Computed values

- rhombohedral TaRuCu3Pt (R3m): HSE03 (remark: doubtful: it includes the strain energy of another functional's geometry) formation energy referenced to the F-43m phases of TaRuCu4 and TaRuPt4 -36.52 meV per atom